compound	space group	functional	remark	result
CaTlSbBr₂Cl₄	#5	r2SCAN	-	mean bond length at the Cl site for 2-fold coordination 2.702 Å; mean bond length at the Br site for 2-fold coordination 2.867 Å
VH₄O₂Cl₂	#12	PBEsol	not the ground state	mean bond length at the Cl site for 2-fold coordination 2.157 Å
francium sodium chloride Fr₂Na₃Cl₅	#12	r2SCAN	-	mean bond length at the Cl site for 2-fold coordination 2.779 Å